Calculated properties

With B3LYP-D4/C-PCM, we obtain for the first intermediate in the aqueous cleavage of the Si-C bond of SiF3-CH2Si(OH)3 (a cluster model of SiC or SiCO) by HF2⁻ (3 further explicit waters, etchant at 1 mol/L, associative path; at this point: adduct) a d(Si–C) for the bond to the leaving group of 1.863 Å.
With ωB97X-D3(BJ), we obtain for the transition state for the insertion reaction Si(CH3)4 + SiF2 → CH3Si(CH3)2SiF2CH3 in the gas phase (along the singlet reaction coordinate) a r_Si–C (breaking bond) of 2.28 Å, a Mayer bond index of the breaking Si···C bond of 0.44, an incipient Si–Si bond length of 2.37 Å, a Mayer BO (Si-Si, forming) of 0.85, a Si-C distance (forming bond) of 2.10 Å and a Mayer bond order (MBO) of the Si–C bond being formed of 0.69.
Calculations on the fifth transition state in the aqueous cleavage of the Si-C bond of SiF3-CH2SiH3 (a cluster model of SiC or SiCO) by NH2O⁻ (3 further explicit waters, etchant at 1 mol/L, associative path; at this point: Si-C breaks and H transfer) with B3LYP-D4/C-PCM yield a d(Si–C) for the bond to the leaving group of 2.511 Å and a magnitude of the imaginary vibrational frequency of 817 1/cm.
Calculations on the reactant complex of the gas-phase reaction Ru(dmbd)(CO)2 + Si(CH3)(OSiH3)3 → Ru(Si(OSiH3)3)(dmbd)(CH3)(CO)2 (singlet; second reactant: a molecular model of a methyl; surface modeled: a low-k organosilicate; dmbd: 2,3-dimethylbutadiene) with ωB97X-D3(BJ) yield a silicon–carbon distance for the bond that the reaction cleaves of 1.84 Å, a Si-C Mayer bond order (bond broken by the reaction) of 1.24, a Ru–Si separation for the bond created by the reaction of 4.34 Å, a ruthenium-silicon bond order from Mayer analysis for the bond that the reaction forms of 0.00, a Ru–C separation for the bond created by the reaction of 5.38 Å and a ruthenium-carbon bond order from Mayer analysis for the bond that the reaction forms of 0.00.
Calculations on the second transition state in the aqueous cleavage of the Si-C bond of SiF3-CH2SiH3 (a cluster model of SiC or SiCO) by F⁻ with NH4⁺ (3 further explicit waters, etchant at 1 mol/L, its parts already together, associative path; at this point: Si-C breaks and H transfer) with B3LYP-D4/C-PCM yield a d(Si–C) for the bond to the leaving group of 2.166 Å and a magnitude of the imaginary vibrational frequency of 1483 1/cm.
Calculations on the second transition state in the aqueous cleavage of the Si-C bond of SiF3-CH2Si(OH)3 (a cluster model of SiC or SiCO) by OH⁻ (3 further explicit waters, etchant at 1 mol/L, associative path; at this point: Si-C breaks and H transfer) with B3LYP-D4/C-PCM yield a d(Si–C) for the bond to the leaving group of 2.160 Å and a magnitude of the imaginary vibrational frequency of 1442 1/cm.
Calculations on the first transition state in the aqueous cleavage of the Si-C bond of SiF3-C2H5 (a cluster model of a low-k film, as made or after a plasma) by HF2⁻ (3 further explicit waters, etchant at 1 mol/L, associative path; at this point: Si-F forms) with B3LYP-D4/C-PCM yield a d(Si–C) for the bond to the leaving group of 1.841 Å, a magnitude of the imaginary vibrational frequency of 84 1/cm, a Si-F distance (forming bond) of 2.358 Å and an attack angle relative to the bond to the leaving group of 85 °.
Calculations on the first intermediate in the aqueous cleavage of the Si-C bond of Si(OH)3-CH2SiH3 (a cluster model of SiC or SiCO) by HF (6 further explicit waters, etchant at 1 mol/L, dissociative path; at this point: with the bond whole) with B3LYP-D4/C-PCM yield a d(Si–C) for the bond to the leaving group of 2.220 Å.
Calculations on the first transition state in the aqueous cleavage of the Si-C bond of Si(OH)3-CH3 (a cluster model of a low-k organosilicate) by HF (1 further explicit water, etchant at 1 mol/L, associative path; at this point: Si-F forms) with B3LYP-D4/C-PCM yield a d(Si–C) for the bond to the leaving group of 1.866 Å, a magnitude of the imaginary vibrational frequency of 180 1/cm, a Si-F distance (forming bond) of 2.314 Å and an attack angle relative to the bond to the leaving group of 84 °.
With B3LYP-D4/C-PCM, we obtain for the second transition state in the aqueous cleavage of the Si-C bond of Si(OH)3-CH3 (a cluster model of a low-k organosilicate) by F⁻ (2 further explicit waters, etchant at 1 mol/L, associative path; at this point: Si-C breaks and H transfer) a d(Si–C) for the bond to the leaving group of 2.523 Å and a magnitude of the imaginary vibrational frequency of 1215 1/cm.
Calculations on the second transition state in the aqueous cleavage of the Si-C bond of SiF3-C2H5 (a cluster model of a low-k film, as made or after a plasma) by HF (3 further explicit waters, etchant at 1 mol/L, associative path; at this point: Si-O forms, Si-C breaks and 2 H transfers) with B3LYP-D4/C-PCM yield a d(Si–C) for the bond to the leaving group of 2.036 Å, a magnitude of the imaginary vibrational frequency of 1147 1/cm, a Si-O distance (forming bond) of 2.996 Å and an attack angle relative to the bond to the leaving group of 60 °.